First-principles data

DFT-r2SCAN predicts that a Ca$_{2}$NbO$_{4}$(011) slab [Pbam] has an E$_{surf}$ of 1.0 J/m².

DFT-r2SCAN gives the (010) surface of Mn9Fe4Ga11 [Cmmm] an E$_{surf}$ of 1.4 J/m².

DFT-PBEsol gives a CuAuSn(110) slab [I4/mmm] an E$_{surf}$ of 0.8 J/m².

r²SCAN+rVV10 predicts that a Li$_{3}$TbTe$_{3}$(11$\bar{2}$3) slab [R$\bar{3}$] has an E$_{surf}$ of 0.4 J/m².

DFT-r2SCAN gives the (110) surface of RbSbO2 [C2/c] an E$_{surf}$ of 0.2 J/m².

r²SCAN+rVV10 gives an Y$_{2}$SeS$_{2}$(013) slab [Pnma] an E$_{surf}$ of 0.8 J/m².

DFT-r2SCAN predicts that a Ti$_{2}$NbSi(001) slab [Cmcm] has an E$_{surf}$ of 2.5 J/m².

DFT-r2SCAN predicts that the (001) surface of Cd2Si2AsP3 [C2] has an E$_{surf}$ of 0.8 J/m².

r²SCAN+rVV10 predicts that an AgCd$_{2}$InS$_{4}$(31$\bar{3}$) slab [Cm] has an E$_{surf}$ of 0.6 J/m².

DFT-r2SCAN predicts that a CsGd$_{2}$CuTe$_{4}$(20$\bar{1}$) slab [C2/m] has an E$_{surf}$ of 0.4 J/m².

r²SCAN+rVV10 predicts that a Hg$_{2}$InBi$_{5}$(110) slab [Cm] has an E$_{surf}$ of 0.4 J/m².

DFT-r2SCAN predicts that the (01-18) surface of ZnMnSe2 [R3m] has an E$_{surf}$ of 0.5 J/m².

DFT (LDA) predicts that an A15 Mo$_{3}$Ir(321) slab has an E$_{surf}$ of 3.3 J/m².

r²SCAN+rVV10 predicts that the (11-2) surface of HgSbP [C2] has an E$_{surf}$ of 0.5 J/m².

r²SCAN+rVV10 predicts that a Pd$_{2}$SeI$_{2}$(101) slab [I4$_{1}$/amd] has an E$_{surf}$ of 0.5 J/m².

DFT-r2SCAN gives the (301) surface of RhAu8 [I4/mmm] an E$_{surf}$ of 1.0 J/m².